Computed values

DFT-r2SCAN predicts that monoclinic LiO₆RuScTi in P2₁ (remark: doubtful: the cell and its end members may not have kept one structure) has a formation energy referenced to the Pmc21 phases of LiScTi₂O₆ and LiScRu₂O₆ of 3.519 meV/atom.